Within r2SCAN+rVV10, a (111)-stacked superlattice of perovskite-structured BaTiO3 and BaZrO3 (period of 2 + 2 cation planes, relaxed to zero stress) (remark: not checked against measurements) is found to have an E_form from 0.5 perovskite-type BaTiO3 and 0.5 perovskite-type BaZrO3 of 33.6 meV per formula unit.